DFT results

compound & symmetry & theory & remark & energy of mixing from Cs3PS3 and Cs3PSe3 in the R3m structure [meV/atom] \\
\hline
ordered Cs$_3$PSe$_{2.5}$S$_{0.5}$ & Cm & WC & doubtful: it includes the strain energy of another functional's geometry & 1.323 \\